Simulation summary

With DFT-r2SCAN, we obtain for InGaZnO4 (R3m) containing 1.4×10²¹ cm⁻³ of Zr_Ga defects (11.1% of Ga sites) (periodically doped crystal, Ga and Zn segregated by layer, neutral dopants, cell held at the pristine r2SCAN size and shape, no spin-orbit interaction) (remark: the same calculation in HSE06 missed its lab check) a c-axis electron conductivity mass of the pristine host under equivalent rigid-band n-type doping of 0.519 m_0 and an optical mass tensor component normal to c for undoped host bands rigidly filled to the same electron density of 0.444 m_0.